DFT results

- CH₃NCH₂_ads on molybdenum (110): RPBE//rev-vdW-DF2 (remark: the same calculation in rev-vdW-DF2 missed its lab check on binding energies) harmonic free energy of adsorption at 10 Pa (200 °C) -0.29 eV, harmonic free energy of adsorption at 10 Pa (300 °C) -0.02 eV, harmonic free energy of adsorption at 10 Pa (400 °C) 0.25 eV
- a Ga dangling bond (backed by three N) near the interface of Al2O3 on Al0.25Ga0.75N(0001), 0.9 Å into the Al0.25Ga0.75N from interface 1, the Ga face, (0001), of Al0.25Ga0.75N against Al2O3, total charge +1, reaction: Ga-H + H on an anion → bare Ga + H2: r2SCAN (remark: one path at one site in one model; only H's modes are counted; not checked against measurements) zero-point correction to the forward barrier (with hydrogen) -0.089 eV, zero-point correction to the forward barrier (with deuterium) -0.063 eV, zero-point correction to the reverse barrier (with hydrogen) -0.013 eV, zero-point correction to the reverse barrier (with deuterium) -0.009 eV, zero-point correction to the reaction energy (with hydrogen) -0.076 eV, zero-point correction to the reaction energy (with deuterium) -0.054 eV
- amorphous WO3 with 4.1 OH per nm² (a model of tungsten's native oxide), reaction OH* + aniline → NHPh* + H2O, 1.46 nm² cell: rev-vdW-DF2//r2SCAN+rVV10 (remark: r2SCAN+rVV10 missed its lab check on barriers; from a constrained structure, not a true saddle; one patch of a glass that a learned potential made) activation barrier (from the adsorbed state) 1.71 eV, transition-state energy (relative to the separated reactants) 0.73 eV
- hexagonal Ru in P6₃/mmc, #194, (101̄1)-oriented surface, non-reconstructed, terrace with the narrow spacing between its top two layers: RPBE on rescaled PBEsol geometries (remark: not checked against measurements) work function 4.7 eV; vs lab value: Ru (hcp, P63/mmc): work function 4.52 eV (photoelectric)
- reaction Ti(N(CH3)2)Cl* → Ti(N(CH3)2)* + Cl* on Al-terminated Al3Ti(110): RPBE//rev-vdW-DF2 (remark: the program warned about an electronic state; the top lies below the separated reactants or products) activation barrier from the adsorbed reactant 0.84 eV
- gas-phase dissociation GeMeI2⁻ → GeI2 + CH3⁻: ωB97M-V//ωB97X-D3(BJ) (remark: not checked against measurements) dissociation energy at 0 K 4.49 eV
- Rh2MoO6 in P42/mnm, r2SCAN structure: LAK + Boltzmann transport with a constant mean free path (remark: not checked against measurements; it has a gap, or nearly one, in some functional, so may be no metal) transverse orbital magnetoresistance Δρ/ρ (averaged over three axes, with field times mean free path at 100 T nm) 0.92 %, transverse orbital magnetoresistance Δρ/ρ (averaged over three axes, with field times mean free path at 1000 T nm) 61 %, longitudinal orbital magnetoresistance Δρ/ρ (averaged over three axes, with field times mean free path at 100 T nm) 0.088 %, longitudinal orbital magnetoresistance Δρ/ρ (averaged over three axes, with field times mean free path at 1000 T nm) 3.0 %
- single Mo adatom on the Cu_0.75Ge_0.25 top layer of Cu(100): RPBE (remark: the same calculation in r2SCAN+rVV10 missed its lab check on metal adatoms; the adatom is metastable, as it's lower once it enters or rearranges the surface; the added element's arrangement is assumed) adsorption energy from the free atom (negative if bound) -2.133 eV
- fluorosilicate glass (SiOF) with 7% F (modelled as Si36F8O68), reaction Si-F + H2 → Si-H + HF of one molecule with one Si-F bond, at one 1.59 Å bond picked as typical, with the attacked Si bonded to 1 F and 3 O, and the leaving F to 1 Si: PBE0-D3(BJ) on r2SCAN+rVV10 geometries (remark: the glass is a bond-switching model) calculated gap of the cell at Γ (before the molecule comes) 8.47 eV, calculated gap of the cell at Γ (with the molecule beside it, before it reacts) 8.52 eV, calculated gap of the cell at Γ (at the transition state) 8.40 eV, calculated gap of the cell at Γ (in the product) 8.42 eV
- amorphous InGaZnO4 (cooled at 270 K/ps), In atom (bonded to 6 O; 2.70 Å from the defect) at an O vacancy holding two H (charge +2; as one H on metal and a hydroxyl; the missing O was bonded to 1 In, 1 Ga and 2 Zn; nearest metals Ga at 1.8 Å, Zn at 2.1 Å, In at 2.3 Å, Zn at 2.5 Å and Zn at 3.3 Å): LAK on r2SCAN geometries (remark: such values missed their lab check, which had only other elements; a learned potential made the glass) quadrupole coupling C_Q of ¹¹⁵In 247 MHz
- α-cristobalite SiO2(101) with 4.9 single silanols per nm², etch step (*O)3SiF + HF(g) + iPrOH(g) → (*O)2SiF2 + *OH + CH3(CH(CH3)(OH))(g) (HF breaking the Si-O back bond, with iPrOH as the proton's relay), 1.63 nm² cell: HSE06-D3(BJ)//r2SCAN+rVV10 with a ωB97M-V cluster correction (remark: r2SCAN+rVV10 missed its lab check on barriers; a better way to the gas may need less; a higher saddle may lie on the way; a lower path may exist) overall barrier (largest rise from any state to a later one, desorption included) 1.52 eV
- gaseous RuI4, name: ruthenium tetraiodide: B2GP-PLYP-D3(BJ)//ωB97X-D3(BJ) (remark: not checked against measurements; spin-contaminated; probably a little low, as the bonds to iodine come out too short) vertical electron affinity 2.62 eV
- bare (010) face of beta-phase Ga₂O₃, reaction GaCl3(CO)2* + 3 H* (on O) → Ga vacancy holding 3 H + GaCl3(CO)2(g) at a top Ga atom (originally bonded to 3 O), surface unit cell of 1.37 nm²: HSE06-D3(BJ)//r2SCAN+rVV10 (remark: not checked against measurements; a state may be metastable; the surface is metastable, as it has a lower form) desorption energy of the etch product 2.91 eV
- amorphous GaZnO_x (Ga/Zn = 1/5), O atom (bonded to 1 Ga and 3 Zn; 3.37 Å from the defect) at interstitial H (charge -1; as H on metal; nearest metals Zn at 1.6 Å, Zn at 2.7 Å, Zn at 2.8 Å, Zn at 3.0 Å and Zn at 3.2 Å): HSE06 on r2SCAN geometries (remark: such values missed their lab check; a learned potential made the glass; usually not the lowest form at this charge; includes a lasting rearrangement of the glass) quadrupole coupling C_Q of ¹⁷O -2.90 MHz
- gaseous Os(PF3)5: PBE0-D3(BJ) dipole moment 0.00 D, HOMO energy -7.51 eV, calculated HOMO-LUMO gap 6.70 eV, zero-point energy 144.3 kJ/mol, standard entropy at 298 K 704 J/(mol K), harmonic wavenumber of the strongest infrared band 933 cm-1
- baddeleyite-type HfO₂, Ta substitutional on Hf, q = +1: PBEsol distance from Ta to O (the nearest O) 1.95 Å, stretching force constant between Ta and O (the nearest O) 10.5 eV/Å², distance from Ta to O (the 2nd nearest O) 1.97 Å, stretching force constant between Ta and O (the 2nd nearest O) 8.3 eV/Å², distance from Ta to O (the 3rd to 4th nearest O) 2.06 Å, stretching force constant between Ta and O (the 3rd to 4th nearest O) 5.1 eV/Å²